First-principles data

Q: What does r²SCAN give for Mo6Ni6C (Fd-3m)?
A: The √⟨u²⟩ per Cartesian component for Mo at 0 K is 0.034 Å, the √⟨u²⟩ per Cartesian component for Ni at 0 K is 0.037 Å and the √⟨u²⟩ per Cartesian component for C at 0 K is 0.053 Å.

Q: What does r²SCAN give for TiPtSi (Pnma)?
A: The √⟨u²⟩ per Cartesian component for Ti at 0 K is 0.041 Å, the √⟨u²⟩ per Cartesian component for Pt at 0 K is 0.028 Å and the √⟨u²⟩ per Cartesian component for Si at 0 K is 0.044 Å.

Task: estimate the r2SCAN+SOC result for holes in Li3VO4·8H2O (P1) (remark: The holes are so heavy that they may hop rather than move in bands, which the calculation assumes).
Answer: Seebeck coefficient S at T = 900 K and doping concentration 1e+18 cm⁻³ 856 μV/K, Seebeck coefficient S at T = 900 K and doping concentration 1e+19 cm⁻³ 657 μV/K, Seebeck coefficient S at T = 900 K and doping concentration 1e+20 cm⁻³ 459 μV/K and Seebeck coefficient S at T = 900 K and doping concentration 1e+21 cm⁻³ 258 μV/K

Task: estimate the r2SCAN+rVV10 result for Ba4SbAsO (I4mm).
Answer: 298 K rms displacement ⟨u_c²⟩^(1/2) of oxygen atoms 0.131 Å and √⟨u_⊥c²⟩ of O at 298 K 0.102 Å

Task: estimate the r²SCAN result for Ag3Cu3P2S8 (P1).
Answer: frequency of the strongest IR mode 481 cm-1, band strength A of the most intense IR absorption 998 km/mol, summed IR intensity ΣI_IR 3767 km/mol and maximum polar-mode LO frequency ωLO 527 cm-1

Task: estimate the r2SCAN+SOC result for electrons in AgP3S6 (P2/c).
Answer: Seebeck coefficient S at T = 900 K and doping concentration 1e+18 cm⁻³ -758 μV/K, Seebeck coefficient S at T = 900 K and doping concentration 1e+19 cm⁻³ -560 μV/K, Seebeck coefficient S at T = 900 K and doping concentration 1e+20 cm⁻³ -362 μV/K and Seebeck coefficient S at T = 900 K and doping concentration 1e+21 cm⁻³ -172 μV/K

Task: estimate the r²SCAN result for YInSe2 (R3m).
Answer: Kurtz–Perry effective second-harmonic generation coefficient dKP 20.0 pm/V, d_max for E(2ω) ∥ E(ω) 29.0 pm/V and Miller's delta 0.042 pm/V

Q: What does HSE06+SOC give for electrons in AgCu2NbSe4 (P-42m)?
A: The maximum power factor divided by relaxation time at room temperature is 11 ×10¹⁰ W/(m K² s), the maximum power factor divided by relaxation time at 600 K is 26 ×10¹⁰ W/(m K² s) and the maximum power factor divided by relaxation time at 900 K is 35 ×10¹⁰ W/(m K² s).

Task: estimate the r2SCAN+SOC result for electrons in KAgSe (P4/nmm) (remark: The undoped crystal's own electrons and holes change the coefficient by 10 μV/K or more up to 10¹⁸ per cm³ at 900 K, and the second set's often at heavier doping and lower temperature too. Those values hang on the gap, and on giving electrons and holes the same relaxation time. r2SCAN usually makes a gap too narrow. HSE06 gives these bands a gap of 1.34 eV).
Answer: Seebeck coefficient S at T = 600 K and doping concentration 1e+18 cm⁻³ -377 μV/K, Seebeck coefficient S at T = 600 K and doping concentration 1e+19 cm⁻³ -191 μV/K and Seebeck coefficient S at T = 600 K and doping concentration 1e+20 cm⁻³ -64 μV/K

Task: estimate the r²SCAN result for Cu2SiSeS2 (Imm2).
Answer: elastic constant C11 137 GPa, elastic constant C12 40.8 GPa, elastic constant C13 68.4 GPa, elastic constant C22 145 GPa, elastic constant C23 63.2 GPa and elastic constant C33 112 GPa

Q: What does r2SCAN+SOC give for NbIrSi (Pnma) (remark: The undoped crystal's own electrons and holes change the coefficient by 10 μV/K or more up to 10²¹ per cm³ at 300 K, up to 10²¹ at 600 K and up to 10²¹ at 900 K, and the second set's often at heavier doping and lower temperature too. Those values, of which some even have their sign reversed, hang on the overlap, and on giving electrons and holes the same relaxation time. HSE06 gives these bands no gap)?
A: The Seebeck coefficient along c at zero doping and T = 300 K is 11 μV/K, the Seebeck coefficient along c at zero doping and T = 600 K is 14 μV/K and the Seebeck coefficient along c at zero doping and T = 900 K is 10 μV/K.

Task: estimate the r2SCAN+SOC result for electrons in LaCuSnSe3 (P21/m) (remark: The undoped crystal's own electrons and holes change the coefficient by 10 μV/K or more up to 10¹⁸ per cm³ at 900 K, and the second set's often at heavier doping and lower temperature too. Those values hang on the gap, and on giving electrons and holes the same relaxation time. r2SCAN usually makes a gap too narrow).
Answer: Seebeck coefficient S at room temperature and doping concentration 1e+18 cm⁻³ -497 μV/K, Seebeck coefficient S at room temperature and doping concentration 1e+19 cm⁻³ -300 μV/K, Seebeck coefficient S at room temperature and doping concentration 1e+20 cm⁻³ -123 μV/K and Seebeck coefficient S at room temperature and doping concentration 1e+21 cm⁻³ -31 μV/K

Q: What does r2SCAN and r2SCAN+rVV10 give for CuAlP2Se6 (R3)?
A: The maximum polar-mode LO frequency ωLO is 486 cm-1.

Task: estimate the r2SCAN+SOC result for electrons in ZnWN2 (P63mc) (remark: The undoped crystal's own electrons and holes change the coefficient by 10 μV/K or more up to 10²⁰ per cm³ at 300 K, up to 10²⁰ at 600 K and up to 10²⁰ at 900 K, and the second set's often at heavier doping and lower temperature too. Those values hang on the overlap, and on giving electrons and holes the same relaxation time. r2SCAN can close a real gap. HSE06 gives these bands a gap of 0.35 eV).
Answer: Seebeck coefficient S at room temperature and doping concentration 1e+18 cm⁻³ -64 μV/K, Seebeck coefficient S at room temperature and doping concentration 1e+19 cm⁻³ -80 μV/K, Seebeck coefficient S at room temperature and doping concentration 1e+20 cm⁻³ -122 μV/K and Seebeck coefficient S at room temperature and doping concentration 1e+21 cm⁻³ -47 μV/K

Q: What does r2SCAN+rVV10 give for Ba2Cu2ThSe5 (C2/m) (temp. 300 K)?
A: The grain-interior phonon thermal conductivity parallel to a at 100 nm grain size is 1.0 W m⁻¹ K⁻¹, the b-axis lattice thermal conductivity of a single 100 nm grain is 2.0 W m⁻¹ K⁻¹ and the intragranular κ_lat along the c axis (grain size 100 nm) is 1.1 W m⁻¹ K⁻¹.

Task: estimate the r²SCAN result for KCu(CO3)F (Pmc21) (temp. 300 K).
Answer: median heat-carrier speed in the least thermally conductive direction 1.8 km s⁻¹ and median relaxation time of heat-carrying phonons along the lowest-κ direction 3.9 ps